intermetallic Co5Pd3 in Pmm2
functional: DFT (PBEsol)
formation enthalpy: 0.08 eV per atom

La2Ir4GeSi3 in P-4m2, -3.6% biaxial strain in the (001) plane
functional: N12
density of states within about 0.2 eV of the Fermi energy: 0.631 states/eV per atom
ΔE vs. the undeformed cell: 40.63 meV/atom
mean in-plane normal stress in the tension-positive convention: -10.65 GPa

Sr2Pd4As3Sb in P-4m2
functional: DFT-LDA
remark: doubtful: it includes the strain energy of another functional's geometry
formation enthalpy: -0.77 eV per atom

BeSiN2 in Pca21
functional: PBEsol+D3(BJ)
remark: doubtful: it includes the strain energy of another functional's geometry
relative energy E_rel (reference: Pna21 ordering): 120.0 meV/atom

SnPt2S4Se2 in P3m1, -0.75% biaxial strain in the (0001) plane
functional: r2SCANh
calculated smallest valence-to-conduction band gap at the same k-point: 1.758 eV

Hg5SeTe4 in I-4m2, under +1.8% shear between [001] and [110]
functional: r2SCAN meta-GGA
ΔE vs. the undeformed cell: 0.667 meV/atom
shear component of the stress tensor: 0.349 GPa

intermetallic MoRuCo2 in I4/mmm
functional: SevenNet-0 (machine-learned potential)
remark: doubtful: it relaxed to a cell whose proportions differ from the given one's by over 8%
elastic tensor component C44: 99.25 GPa
Poisson's ratio (Hill): 0.408
polycrystalline longitudinal sound velocity: 5.789 km s⁻¹
S-wave velocity of the polycrystalline material: 2.277 km s⁻¹
θ_D from elastic constants: 330.4 K

PbHfO3 (lead hafnium oxide) in P4mm
functional: r2SCAN meta-GGA
cell parameter a: 4.111 angstrom
c: 4.183 angstrom
density: 10.19 g/cc
average distance from each atom to its closest neighbor: 2.138 angstrom
smallest separation between any lead atom and another atom: 2.581 angstrom

BeAg2GeSe4 in Aem2
functional: r2SCAN meta-GGA
relative energy E_rel (reference: I-4 ordering): 84.15 meV/atom

intermetallic MnRu3Co in I4mm
functional: PBEsol+DMFT
remark: not the ground state
maximum dynamically screened moment of a d shell in the paramagnetic state: 3.188 μB
max. d-shell μ_inst: 3.462 μB

intermetallic Lu2ZnNi2 in Immm, -4.5% uniaxial deformation along [100]
functional: HSE06 hybrid DFT
density of states within about 0.2 eV of the Fermi energy: 0.517 states/eV per atom
ΔE vs. the undeformed cell: 11.47 meV/atom
uniaxial normal stress (compression negative): -4.464 GPa

RbNa5As2 (rubidium sodium arsenide) in Immm, (010) in-plane biaxial strain of +1%
functional: r2SCAN meta-GGA
volume per atom: 32.4 Å³ per atom

SnIn2Se4 in R3m, R3m order with 30% unlike pairs
functional: rev-vdW-DF2
formation enthalpy: -0.48 eV per atom

Al5PSb4 in R3m, +1.5% equibiaxial strain in (0001), other strain components zero
functional: r2SCAN+rVV10
electron band mass: 0.17 mₑ

V4Fe5Ge (vanadium iron germanide) in P4/mmm
functional: DFT (PBEsol)
net magnetization: 0.31 μ_B/atom

MgCdSe2 in P4/mmm
functional: r2SCAN meta-GGA
volume per atom: 21.9 Å³ per atom